{"compound": "Sr2ZrPbO6", "space_group": "R3, #146", "method": "DFT (PBEsol)", "mean electron mass [electron masses]": 0.50}